{"compound": "MoNi3Ge2Si2", "space_group": "Pm", "method": "MACE-MPA-0 (machine-learned potential)", "volume [Å³/atom]": 13.6}
{"compound": "Ba2SrTi3O9", "space_group": "Amm2", "method": "PBEsol", "formation energy [eV/atom]": -3.20}